transition state of the gas-phase reaction HfCp2Cl2 + Si(OH)3(Si(OH)3) → Hf(Si(OH)3)Cp2Cl + SiCl(OH)3, singlet path; second reactant: a molecular model of an oxygen vacancy, which is an Si-Si bond; surface modeled: silica; ωB97X-D3(BJ) (remark: another of the model's groups binds in the highest saddle, which may lie too low); breaking Hf–Cl bond length: 4.57 Å; Mayer bond order (MBO) of the Hf–Cl bond being broken: 0.00; length of the breaking Si–Si bond: 2.87 Å; Mayer bond order of the breaking Si-Si bond: 0.41; interatomic distance R(Hf-Si) of the incipient bond: 3.28 Å; Mayer bond order (MBO) of the Hf–Si bond being formed: 0.19
ordered Hf0.5Zr0.5O2 (Pc), complex formed by hydrogen in an interstitial position and a silicon substitutional on hafnium (H_{i}–Si_{Hf}), polar orthorhombic phase, alternating Hf and Zr (001) layers, charge state -1, C1 symmetry; PBEsol at r2SCAN's lattice; length of the defect's H-Si bond: 1.424 Å
gas-phase electron-impact dissociative ionization e + InFCl2 → InFCl⁺ + Cl + 2e; r2SCAN-D4//ωB97X-D3(BJ) (remark: not checked against measurements); thermodynamic threshold energy at 0 K: 12.19 eV
aqueous conversion of [Fe(C3H2O4)(H2O)4] (octahedral, quintet, ligand bound by 2 carboxyl O) to [Fe(C3H2O4)(H2O)3] (trigonal bipyramidal, quintet, ligand bound by 2 carboxyl O), balanced by liquid water; ligand, in any protonation state: malonate; LC-ωPBE-D3(BJ)/SMD//B3LYP-D4 with no outer waters (remark: not checked against measurements); standard Gibbs free energy change at 25 °C: 2.6 kJ mol⁻¹
(0001) surface of β-Si3N4 with NH2 and NH coverages of 6.0 and 6.0 nm⁻², C atom (in C5HF6O2, which has no bond to the surface; bonded to 3 F and C; one of 2 alike) of reacted hexafluoroacetylacetone (enol) (split into C5HF6O2 (with no bond to the surface) and H (on N)), at a coverage of 0.67/nm²; HSE06 ΔSCF on r2SCAN+rVV10 geometries (remark: not checked against measurements; other products may be lower); C 1s CLS (reference: C in gas-phase Hhfac, bonded to 3 F and C, heavy-neighbour distances 1.32, 1.34, 1.35, 1.54 Å): -2.81 eV
fluorine substituting for oxygen in amorphous indium gallium zinc oxide (In:Ga:Zn = 4:1:1), O site with d(O–Zn) = 2.02 Å and d(O–In) = 2.16, 2.16, 2.39 Å in the defect-free cell, εF at CBM, μ = ½E(F2) and ½E(O2); HSE06 (remark: a learned potential made the glass; not checked against measurements; one site in one model); charged-state formation energy (q = +1): -1.34 eV
gallium(III) phosphide, complex formed by a missing phosphorus atom and a missing gallium atom (VP–VGa), charge +1, spin 1/2, about Cs symmetry, nucleus: P with 3 Ga at 2.35 Å, with the most spin; r2SCAN on HSE06 geometries; spin-up minus spin-down electron count in the atom's Voronoi cell: 0.541 electrons
cobalt (P63/mmc), cleavage fracture along a (0001) sheet of H_i defects, hydrogen sheet concentration 6.37/nm², equivalent to 1 in every 3 primitive planar cells, neutral supercell, split at an interlayer distance of 1.98 Å; PBEsol (remark: not checked against measurements); ideal work of separation to form two relaxed surfaces: 4.43 J m-2
H-terminated Si0.5Ge0.5(100)-(2×1) surface with one H per dimer atom, etch step (*Ge)2(*SiH)GeH + HF(g) → (*Ge)(*SiH)GeHF + *GeH (HF breaking the Ge-Ge back bond), lateral cell area of 1.22 nm²; RPBE//r2SCAN+rVV10 (remark: r2SCAN+rVV10 missed its lab check on barriers; one random arrangement of the alloy); barrier height measured from the adsorbed state: 1.63 eV; transition state energy with respect to the separated reactants: 1.68 eV; reverse activation energy: 1.08 eV; overall activation barrier (maximum energy increase from any state to a subsequent one): 1.68 eV
HfSiO4 (I41/amd), B on Si's site next to a vacancy of O, in its lowest form at each charge; DD-r2SCAN (remark: the supercell may bias an open shell's anisotropy; not checked against measurements); lowest principal value of the elastic dipole tensor for q = +2, EF = E_VBM (positive = expansive): -8.8 eV; P2 (principal elastic dipole components ordered P1 ≤ P2 ≤ P3, positive = expansive), q = +2, EF = E_VBM: -3.9 eV; highest principal component of the elastic dipole tensor, P_max (charge state +2, Fermi level at the valence band maximum, positive for expansion of the host): 5.4 eV
the reaction Ta(HN(CH3)2)(N(CH3)2)N* → Ta(N(CH3)2)N* + HN(CH3)2* on N-terminated ε-TaN(10-11); RPBE//rev-vdW-DF2; activation barrier relative to the adsorbed reactant: 0.77 eV
SH⁻ formation from In(SH)3 by gas-phase DEA with loss of neutral In(SH)2; B2GP-PLYP-D3(BJ)//ωB97X-D3(BJ) (remark: not checked against measurements); thermodynamic threshold energy at 0 K: 0.83 eV
hcp Re (P63/mmc), r2SCAN structure; r2SCAN + Boltzmann transport with a constant mean free path (remark: not checked against measurements; the lattice has imaginary phonons at 295 K in one or more functionals); three-axis average of the transverse orbital MR at a field-mean free path product of 100 T nm: 1.1 %; three-axis average of the transverse orbital MR at a field-mean free path product of 1000 T nm: 28 %; ordinary (orbital) longitudinal magnetoresistance averaged over three axes at a field–mean-free-path product of 100 T nm: 0.54 %; ordinary (orbital) longitudinal magnetoresistance averaged over three axes at a field–mean-free-path product of 1000 T nm: 12 %
non-crystalline GaF3, reaction Ga(hfac)3* → Ga vacancy + Ga(hfac)3(g) at a top Ga atom (originally bonded to 5 F), lateral cell area of 1.39 nm²; RPBE//r2SCAN+rVV10 (remark: not checked against measurements; a state may be metastable; crowded by its periodic images; one site of one small amorphous model); desorption energy (E_des) of the etch product: -3.05 eV
bare Ru(0001), reaction Ru(tmm)(CO)3 → Ru(tmm)(CO)2* + CO* (Ru(tmm)(CO)3 = tricarbonyl(trimethylenemethane)ruthenium) at a full inhibitor layer of bis(dimethylamino)dimethylsilane (bound by SiMe2(NMe2)2 → SiC6H17N2* + ½ H2; 1.9 per nm²), 1.57 nm² cell, gas at 10 Pa; transition-state theory on r2SCAN+rVV10 (remark: not checked against measurements; from a constrained structure, not a true saddle; the inhibitors move aside, over an unknown barrier; the top may be a constrained point on the way into the layer; with estimated vibrations); log₁₀ of the Arrhenius prefactor for the surface reaction starting from the adsorbed state, in s⁻¹, at 250 °C: 12.1; log10 k_fwd (k_fwd in s⁻¹, adsorbed reactant) at 250 °C: 0.2
gaseous NbMe2, name: dimethylniobium; ωB97X-D3(BJ); Nb–C interatomic distance (central atom to ligand): 2.153 Å; C-Nb-C bond angle: 128 deg
extra Al atom in porous organosilicate glass (SiCOH) with two methyl groups to three Si, charge state 0, averaged over the lowest-energy site in each cell; PBEsol on r2SCAN geometries (remark: not checked against measurements; the glass is a bond-switching model); incorporation energy with respect to bulk Al: 2.31 eV; E_sol vs. isolated Al atom: -1.50 eV
gaseous YH(OMe)2, name: hydridodimethoxoyttrium; ωB97M-V//ωB97X-D3(BJ); H 1s character of the vertically ionized orbital: 68 %; Y 5s character of the vertically ionized orbital: 11 %; O 2p character of the vertically ionized orbital: 10 %; Y 4d character of the vertically ionized orbital: 6 %; proportion of the orbital vacated on vertical ionisation lying outside the occupied shells of the free atoms: 4 %; root-mean-square orbital radius r_rms of the electron removed by vertical ionization: 1.7 Å
bare, unpassivated (110) RuAl, N atom (bonded to 2 C and Si) of intact adsorbed SiH3(NEt2), at a coverage of 1.00/nm²; PBEsol ΔSCF on r2SCAN+rVV10 geometries (remark: not checked against measurements; at best metastable, as a reacted form is lower); core-level N 1s binding-energy shift (relative to N bonded to 2 C and Si in gaseous SiH3(NEt2), after adding the adsorbate-free surface's work function): -0.63 eV
pristine W(110), reaction SiMe3(NHSiMe3) → hmds* + H* (by N-H scission; SiMe3(NHSiMe3) = hexamethyldisilazane), lateral cell area: 1.13 nm²; r2SCAN+rVV10; Bader atomic charge of the N atom taking part in the reaction, at the transition state: -2.00 e; Bader atomic charge of the H atom taking part in the reaction, at the transition state: -0.01 e
MoSi2-type Hf2Cu, relaxed using the r2SCAN functional; r2SCAN + Boltzmann transport with a constant relaxation time (remark: this method missed its lab check on Hall coefficients for a constant mean free path; a component's sign depends on the scattering that is assumed); low-field Hall coefficient R0 for H ∥ a at T = 295 K: 6.00 ×10⁻¹⁰ m³/C; weak-field ordinary Hall constant at 295 K for a c-axis field (positive if hole-like): 0.431 ×10⁻¹⁰ m³/C; orientation-averaged normal Hall coefficient at 295 K (low field, negative for n-type conduction): 4.14 ×10⁻¹⁰ m³/C
van der Waals stack of two oppositely oriented ZrSe2 monolayers in the AbC AcB arrangement, compressive normal stress of 1 GPa across the layers, letters run bottom to top, capital letters denote anions; optB86b-vdW (remark: not checked against measurements; sensitive to the choice of valence shells); distance from the top atomic plane of the lower layer to the bottom atomic plane of the upper layer: 2.942 Å
Ge-substituted anatase TiO2 (6 Ge on Ti sites per 8 formula units), one SQS realization, zero-stress geometry, s.g. C2/m, axes in the parent anatase setting with a ≤ b; PBEsol on r2SCAN+rVV10 geometries (remark: not checked against measurements); average BEC of Ti along a: 5.11 e; mean Born effective charge Z*bb of Ti: 5.23 e; average Born effective charge of Ti along the c axis: 4.71 e; average BEC of Ge along a: 4.46 e; mean Born effective charge Z*bb of Ge: 4.46 e; average Born effective charge of Ge along the c axis: 4.21 e
purple gold (Fm-3m), 0.2 at.% Au-rich; PBEsol + dilute-defect thermodynamics (remark: the same calculation in r2SCAN missed its lab check on diffusion in compounds); sum of effective vacancy formation energy and migration energy for diffusion via Al vacancies at 300 °C: 2.15 eV; sum of effective vacancy formation energy and migration energy for diffusion via Au vacancies at 300 °C: 4.69 eV; Q_eff (300 °C, Al antisite-vacancy pair, formation + migration): 6.93 eV; Q_eff (300 °C, Au antisite-vacancy pair, formation + migration): 1.98 eV; effective activation energy for diffusion via the Al interstitial at 300 °C (formation + migration): 2.83 eV; effective activation energy for diffusion via the Au interstitial at 300 °C (formation + migration): 1.72 eV